Calculated properties

compound  space group  system  theory  computed band gap [eV]
Pb3S2Se(100) surface  #71  6.3 Å thick layer  LAK  0.0
HfTiGe  I4/mmm  (001) surface, 22.1 Å film  LDA  0.0
Cd2SeTe(100) surface  #31  8.9 Å thick layer  HSE06@PBE  2.1
Ag-Cu-Au-Sn compound AgCu3Au4Sn4  #12  -  HSE06  0.0